Within LDA, SrCaCu4O4 (I-4m2) (+2.25% shear strain between [100] and [001]) (remark: doubtful: the cells may differ in a second way, such as a distortion that only some of them made, so their differences needn't come from the stated change) is found to have an electron effective mass of 0.48 m_e. Within SevenNet-l3i5+D3(BJ) (machine-learned potential), NbNO2F6 (C2/m) (remark: doubtful: it relaxed to a cell whose proportions differ from the given one's by over 8%; without LO-TO splitting) is found to have a highest zone-center phonon of 2454 cm-1. CaHfPb2O6 (F-43m) was studied in SevenNet-l3i5 (machine-learned potential), where its lowest optical phonon at the zone centre (negative if imaginary) equals -209.1 cm⁻¹. Ti3Ga2 (P4/mbm) was studied in vdW-DF3-opt2, where its density of states within about 0.2 eV of the Fermi level equals 1.290 states/eV per atom. Within PBEsol, Fe9Al8In4 (P1) (+2.25% biaxial strain in the (100) plane) is found to have a longest distance from In to its first shell of neighbours of 3.297 Å and a strain normal to the (100) plane of -1.550 %. Mn2PtAl3 (Pmmm) (spins up-up-down-down) was studied in r2SCAN (remark: doubtful: it relaxed to a cell whose proportions differ from the given one's by over 8%), where its computed band gap equals 0.00 eV. Sc4ZrS (C2/c) (at 1 GPa) was studied in PET-MAD-S 1.6 (machine-learned potential), where its volume equals 22.9 Å³/atom. Within PBEsol, In4NAs3 (P3m1) (+1% uniaxial strain along [0001]) is found to have a density of states within about 0.2 eV of the Fermi level of 0.111 states/eV per atom, an energy relative to the unstrained cell of 0.801 meV/atom and a uniaxial stress, positive in tension of 0.945 GPa. Within GW (G0W0@r²SCAN), BaCaTi2O6 (Pmm2) (+2.4% biaxial strain in the (100) plane) is found to have a computed smallest direct gap of 4.725 eV. SrCd2Sb2 (P-3m1) (on the lattice of SrCd2As2) was studied in PBEsol, where its bulk modulus equals 87 GPa. RuCo2NiSi2 (P3m1) was studied in PBEsol, where its magnetic moment equals 0.14 μB/atom. Within HSE06, Ca2MoO5 (C2) (-2.25% biaxial strain in the (001) plane, other dimensions held) is found to have a computed smallest direct gap of 4.639 eV, an energy relative to the unstrained cell of 8.868 meV/atom and a mean in-plane stress, positive in tension of -3.962 GPa. Within HSE06, Ge3Si3N8 (R3) (-0.75% biaxial strain in the (0001) plane) is found to have a computed smallest direct gap of 4.885 eV. Pb3SiC6 (R3m) was studied in HSE06 (remark: doubtful: it includes the strain energy of another functional's geometry), where its formation energy equals 1.64 eV/atom. YCrPt6 (P4/mmm) was studied in PBEsol, where its density of states within about 0.2 eV of the Fermi level equals 1.118 states/eV per atom, its spin polarisation near the Fermi level equals 49.94 %, its largest spin moment on one atom equals 2.638 μB, its orbital moment of the most magnetic element equals 0.137 μB, its shear modulus (Hill average) equals 83.45 GPa and its Young's modulus (Hill average) equals 222.4 GPa. Within AM05, Sb9Se4S2 (P-1) is found to have a density of states within about 0.4 eV of the Fermi level of 0.334 states/eV per atom. Within EAM (force field), Fe5Pt4Ni (P4/mmm) is found to have an elastic constant C44 of 92.64 GPa, a Poisson's ratio (Hill average) of 0.375, a longitudinal speed of sound in a polycrystal of 4.211 km/s, a transverse speed of sound in a polycrystal of 1.881 km/s and an elastic Debye temperature of 272.6 K. RuFeCoGa (F-43m) was studied in r²SCAN-L, where its magnetic moment equals 1.14 μB/atom. Within r2SCAN, AgGe2P3 (Cc) is found to have a mean distance from the Ag site to its 4 nearest neighbours of 2.448 Å. Ba2AgIn4Al3 (P-4m2) was studied in HSE06, where its bulk modulus equals 46 GPa. MoCu3 (Pm-3n) was studied in mBEEF, where its computed band gap equals 0.00 eV. IrCu4Al5 (C2/m) was studied in PBEsol, where its elastic Debye temperature equals 454.6 K. Within PBEsol, Ta5Ru (Cmmm) is found to have a volume of 16.8 Å³/atom. U2Co3Al (P63/mmc) was studied in PBEsol, where its volume equals 14.0 Å³/atom. Rh5Fe (P4/mmm) was studied in PBEsol, where its formation energy equals 0.00 eV/atom. KYHfTiO6 (F-43m) (at 8 GPa) was studied in mBJ, where its hole mass (harmonic mean over directions) equals 1.380 m_e. Within PBEsol, Hf4TiAl3 (Fmmm) is found to have a volume of 18.5 Å³/atom. Within MACE-MPA-0 (machine-learned potential), TaNi2Al5 (I4/mmm) is found to have a shear modulus (Hill average) of 82.71 GPa, a Young's modulus (Hill average) of 209.6 GPa, an elastic constant C11 of 234.8 GPa, an elastic constant C12 of 89.70 GPa, an elastic constant C13 of 113.6 GPa and an elastic constant C33 of 250.2 GPa. Au6InSb (Pmm2) (+3% uniaxial strain along [100]) was studied in PBEsol, where its energy relative to the unstrained cell equals 3.213 meV/atom and its uniaxial stress, positive in tension equals 2.135 GPa. Within LDA, Ti2Ir2Zn (P4/mbm) (on the lattice of Hf2Ir2Zn) is found to have a density of states within about 0.2 eV of the Fermi level of 0.819 states/eV per atom. Within GAM, radium oxide (RaO) (Fm-3m) is found to have a volume of 24.8 Å³/atom. Within HSE06+D3(BJ), Hf3Ti2Se9Te (P3m1) is found to have a computed band gap of 0.00 eV.